Sc4IrCoNi2 (R-3m), (11-20) surface, 8.9 Å film by DFT-r2SCAN → work function Φ 3.82 eV
Sc<sub>5</sub>Si<sub>2</sub>Te<sub>2</sub>, film with its surfaces parallel to the (001) planes, about 11 Å thick (on the ordered crystal's own axes), with Ga for the outermost Sc by DFT-PBEsol → work function Φ 4.19 eV
InZnZr<sub>2</sub>(100) slab (I4/mmm), 4.3 Å film by BEEF-vdW → work function Φ 3.84 eV
PtMo<sub>2</sub>Ti<sub>3</sub>(110) slab (P4/mmm), 8.9 Å film by DFT-PBEsol → work function Φ 4.45 eV
ordered ZrS<sub>0.5</sub>Se<sub>1.5</sub>, As on the Se site (AsSe) (site 3 of 3) in a sheet, 1 in 18 by DFT-PBEsol (remark: doubtful) → work function Φ 5.84 eV
ZnAuZr<sub>2</sub>(110) slab (P4/mmm), 4.4 Å film by DFT-HSE06 → work function Φ 3.82 eV
Ga<sub>3</sub>Co<sub>2</sub>Mn(110) slab (P4/mmm), 5.9 Å film by HSEsol (remark: doubtful: the run may have ended in a false, metastable or unconverged electronic or spin state) → work function Φ 4.54 eV
Ag<sub>8</sub>Rh(001) slab (I4/mmm), 4.1 Å film by DFT-PBEsol → work function Φ 4.70 eV